Simulation summary

Crystal, Space group, Functional, E_vac − EF [eV]
Ta2Co3Ni (02-21), "R-3m, no. 166", r²SCAN, 4.41